DFT results

rhombohedral Al7 Au3 Ho1 (space group R$\bar{3}$c, No. 167) was studied in r2SCAN meta-GGA, where its unscreened plasma energy of free electrons equals 3.62 eV, its least unscreened plasma energy over polarisations equals 2.39 eV, its lowest plasmon equals 15.65 eV, its sunlight absorbed by an opaque piece equals 43 %, its daylight through a 10 nm film equals 14 % and its width of hyperbolic range equals 0.00 eV.
Within r2SCAN meta-GGA, monoclinic Mn2 S3 (space group C2/m, No. 12) is found to have a states at the Fermi level per eV per atom of its element (Mn 3d) of 0.22 and a states at the Fermi level per eV per atom of its element (S 3p) of 0.27.
Within r2SCAN meta-GGA, orthorhombic Sr1 Zn2 (space group Imma, No. 74) is found to have a mean Bader basin volume (Sr) of 20.3 Å³ and a mean Bader basin volume (Zn) of 24.8 Å³.
Within r2SCAN meta-GGA, tetragonal Ag4 Au4 Bi1 (space group I4/mmm, No. 139) is found to have a permittivity at 633 nm (ε1) of -18 and a permittivity at 633 nm (ε2) of 19.
Within r2SCAN+rVV10, monoclinic C$_{12}$H$_8$Br$_2$GeN$_2$ (space group C2/c, No. 15) is found to have an electron mass (at 5° from c) of 1.6 m_e, an electron mass (at 5° from the normal to the bc plane) of 4.5 m_e and an electron mass (along b) of 42 m_e.
orthorhombic Fe2 Si1 Ta1 (space group Cmcm, No. 63) was studied in r2SCAN meta-GGA, where its field gradient Vzz (Si) equals 1.25 ×10²¹ V/m² and its field gradient's asymmetry (Si) equals 0.42.
Within r2SCAN+rVV10, C15H16O2 (space group P21) is found to have a mean Bader basin volume (C) of 7.7 Å³, a mean Bader basin volume (H) of 6.5 Å³ and a mean Bader basin volume (O) of 18.9 Å³.
Within r2SCAN+U+rVV10, MnSnGe2Br8 (space group P-1) is found to have an electron mass (at 5° from [1−10]) of 0.25 m_e, an electron mass (at 6° from c) of 1.4 m_e and an electron mass (at 12° from [110]) of 2.3 m_e.
Within r2SCAN meta-GGA, monoclinic Cd1 Na2 O6 Pt2 (space group C2/m, No. 12) is found to have an electron effective mass of 1.70 m_e.
monoclinic K3 O2 S2 V1 (space group P2$_1$/c, No. 14) was studied in r2SCAN shifted to the HSE06 gap, where its onset of direct absorption at 1 per μm equals 3.47 eV, its calculated onset above band gap equals 0.04 eV, its onset of direct absorption at 10 per μm equals 3.55 eV, its direct absorption at 589 nm equals 0.00 per μm and its efficiency of an ideal solar cell 0.5 μm thick by direct absorption equals 1.5 %.
Within r2SCAN meta-GGA, monoclinic Al1 S2 Se1 Y4 (space group P2/m, No. 10) is found to have a field gradient Vzz (Al) of 2.92 ×10²¹ V/m², a field gradient's asymmetry (Al) of 0.12, a quadrupole coupling size (Al) of 10.4 MHz, a highest NQR line (Al) of 3.10 MHz, a field gradient Vzz (Se) of 4.58 ×10²¹ V/m² and a field gradient's asymmetry (Se) of 0.23.
PuB2C (space group R-3m) was studied in r2SCAN meta-GGA, where its net spin moment (with spin-orbit coupling) equals 1.60 μB per formula unit.